monoclinic SOBr2 (P21/m, #11) was studied in HSE06+D3(BJ) (remark: doubtful), where its hole effective mass (harmonic mean over directions) equals 3.704 m_0.

Within r²SCAN+D3(BJ)-ATM, monoclinic Be2Zn2SeS3 (Cm, #8) is found to have a hole effective mass (harmonic mean over directions) of 0.431 m_0.

triclinic Hf2Se4I3Br (P1, #1) was studied in r²SCAN+D3(BJ), where its hole effective mass (harmonic mean over directions) equals 1.942 m_0, its maximum zone-centre phonon frequency ω_max of the modelled cell equals 317.6 1/cm and its HfSe2I2–HfSe2Br2 mixing energy (C2/m endmembers as reference) equals 6.052 meV/atom.

rhombohedral LiAu2BiCl6 (R-3, #148) was studied in HLE16 (remark: doubtful), where its hole effective mass (harmonic mean over directions) equals 2.970 m_0.

Within EV93, tetragonal MgSn2ZnSe4 (P-42m, #111) is found to have a hole effective mass (harmonic mean over directions) of 0.514 m_0.

Within mTASK, orthorhombic SrMgSe4 (I222, #23) is found to have a hole effective mass (harmonic mean over directions) of 0.713 m_0.

trigonal MgHgS2 (P3m1, #156) was studied in TASK, where its hole effective mass (harmonic mean over directions) equals 0.532 m_0.

Within rev-vdW-DF2, orthorhombic Li2SiSSe2 (Imm2, #44) is found to have a hole effective mass (harmonic mean over directions) of 0.740 m_0.

Within r2SCAN, orthorhombic CsRbLi4Bi2 (Pmm2, #25) (remark: doubtful) is found to have a hole effective mass (harmonic mean over directions) of 0.269 m_0.

tetragonal CsAcF4 (P4/mmm, #123) was studied in WC (remark: doubtful), where its hole effective mass (harmonic mean over directions) equals 3.224 m_0.

SnB2O3Br2 (P31m) was studied in r²SCAN+rVV10 (remark: doubtful), where its hole effective mass (harmonic mean over directions) equals 0.672 m_0.

Within PBEsol+D3, trigonal CsPbO6I (P312, #149) (remark: doubtful) is found to have a hole effective mass (harmonic mean over directions) of 4.435 m_0.

rhombohedral CaHgCl2 (R-3m, #166) was studied in LDA (remark: doubtful: it relaxed to a cell whose proportions differ from the given one's by over 8%), where its hole effective mass (harmonic mean over directions) equals 1.437 m_0, its VRH shear modulus G equals 7.59 GPa, its Young's modulus E in the Hill approximation equals 19.89 GPa, its elastic modulus C11 equals 35.16 GPa and its elastic modulus C12 equals 10.18 GPa.

Within r2SCAN, monoclinic NaLiCa2SbP (Pm, #6) (remark: doubtful) is found to have a hole effective mass (harmonic mean over directions) of 1.310 m_0.

Within BLYP, Mg2CdZnO4 (P-4m2) (remark: doubtful) is found to have a hole effective mass (harmonic mean over directions) of 0.752 m_0.

Within r²SCAN+D3(BJ), trigonal LiRhS2 (P-3m1, #164) is found to have a hole effective mass (harmonic mean over directions) of 1.202 m_0.

Within r²SCAN+SOC, triclinic Cd2SnGeBr8 (P-1, #2) (remark: doubtful) is found to have a hole effective mass (harmonic mean over directions) of 1.045 m_0.

trigonal HgZn7S8 (P3m1, #156) was studied in PBEsol+U, where its hole effective mass (harmonic mean over directions) equals 0.553 m_0.

rhombohedral MgCdZn3Se5 (R3m, #160) was studied in BLYP, where its hole effective mass (harmonic mean over directions) equals 0.330 m_0.

monoclinic AgIn2S3I (Cm, #8) was studied in r²SCAN+SOC (remark: doubtful), where its hole effective mass (harmonic mean over directions) equals 1.319 m_0.

triclinic KGaSiSeS3 (P1, #1) was studied in HLE17 (remark: doubtful), where its hole effective mass (harmonic mean over directions) equals 3.365 m_0.

tetragonal AgIn4AlSe8 (P-42m, #111) was studied in PBEsol (remark: doubtful), where its hole effective mass (harmonic mean over directions) equals 0.943 m_0.

rhombohedral ScGa2Al2N5 (R3m, #160) was studied in TM, where its hole effective mass (harmonic mean over directions) equals 0.690 m_0.

rhombohedral NaAlHf2O6 (R3, #146) was studied in HISS+SOC (remark: doubtful), where its hole effective mass (harmonic mean over directions) equals 1.444 m_0.